Simulation summary

| Crystal | Space group | Case | Method | Smallest-magnitude principal value of the ¹⁷O hyperfine tensor [MHz] | ¹⁷O A-tensor eigenvalue of intermediate magnitude [MHz] | Principal component of A(¹⁷O) with the largest absolute value [MHz] | Core spin-polarisation contribution to A<sub>iso</sub>(¹⁷O) [MHz] |
|---|---|---|---|---|---|---|---|
| quartz (silica) | P3<sub>2</sub>21 | copper substituting for silicon, charge 0, spin 3/2, about C2 symmetry, nucleus: O with 2 Si at 1.61 to 1.62 Å, 4.23 Å from the atom with the most spin, mean of 2 alike | HSE | 1.54 | 1.67 | -4.49 | 1.67 |